First-principles data

La3Ni2Sn4 (space group C2/m)
functional: r2SCAN
shear modulus G: 30.7 GPa
Young's modulus (Y): 80.5 GPa
Poisson's ratio: 0.31
density: 7.33 g cm⁻³
bulk modulus (K): 70.0 GPa
A^U: 1.6

Th2AlSi2 (space group Immm)
functional: r2SCAN
principal component of the electric field gradient at the thorium site: 15.9 ×10²¹ V/m²
EFG asymmetry (Th): 0.43
abs(CQ) for Th: 1199 MHz
highest pure quadrupole resonance frequency of thorium: 348 MHz
principal component of the electric field gradient at the aluminum site: -2.72 ×10²¹ V/m²
EFG asymmetry (Al): 0.25